Simulation summary

| compound | case | method | remark | net Si loading per cycle at T = 400 °C [atoms/nm²] | net Zr loading per cycle at T = 400 °C [atoms/nm²] |
|---|---|---|---|---|---|
| ZrBr₄/Si₂H₆ thermal ALD of ZrSi₂ on the Si-terminated ZrSi₂(021) surface (axes c < a < b) | doses: 10 Pa for 2 s then 100 Pa for 10 s, with 5 s purges | a mean-field microkinetic model on r2SCAN+rVV10//rev-vdW-DF2 (worse than guessing on published processes) | this model missed its lab check; some by-products' volatility is assumed; no growth of ZrSi2; that may be false, as this functional puts deposition too far uphill | 0.074 | 0.037 |